Calculated properties

A palladium dopant on a silicon site (9-fold site) in Nb5Si3 in Fmmm, #69 (site fraction 1/12) was studied in r2SCAN, where its electronic DOS in a window of about ±0.4 eV centered on the Fermi energy equals 0.381 states/eV per atom.

alpha-TiAu was studied in HISS, where its electronic DOS in a window of about ±0.4 eV centered on the Fermi energy equals 0.350 states/eV per atom.

SrMn2Ge2 in I4/mmm was studied in r2SCAN, where its electronic DOS in a window of about ±0.4 eV centered on the Fermi energy equals 0.374 states/eV per atom, its spin polarisation of the electronic states near the Fermi level equals 3.83 % and its highest spin moment of any atom equals 4.027 μB.

PdAgF6 in P-1, #2 was studied in HSE06 (remark: doubtful: the average over energy may be far from the value at the Fermi level itself, and can even change the other way), where its electronic DOS in a window of about ±0.4 eV centered on the Fermi energy equals 0.333 states/eV per atom.

A neutral missing gold atom (next to 4 Ag and 8 Au) in Au3Ag2 in P4/m, #83 (periodic cell with 30 atoms) was studied in r2SCAN, where its electronic DOS in a window of about ±0.4 eV centered on the Fermi energy equals 0.257 states/eV per atom.

A zinc dopant on a thallium site in DyTl3 in Pm-3m, #221 (site fraction 1/24) was studied in HSE06 (remark: doubtful: the cells may be in different spin or electronic states, so their differences needn't come from the stated change), where its electronic DOS in a window of about ±0.4 eV centered on the Fermi energy equals 0.285 states/eV per atom, its spin polarisation of the electronic states near the Fermi level equals 0.51 %, its total magnetic moment per cell equals 40.86 μB and its highest spin moment of any atom equals 5.097 μB.

Within PBEsol, a lead dopant on an indium site (site 1 of 5) in In5AlN4As2 in P3m1, #156 (site fraction 1/15) is found to have an electronic DOS in a window of about ±0.4 eV centered on the Fermi energy of 0.189 states/eV per atom.

A neutral Zr-on-Sn antisite in Zr5Sn3S in P63/mcm (36-atom cell) was studied in PBEsol, where its electronic DOS in a window of about ±0.4 eV centered on the Fermi energy equals 0.574 states/eV per atom.